At the EAM (force field) level, CoPtNi6 (P4/mmm) shows a bulk modulus B_0 of 194 GPa.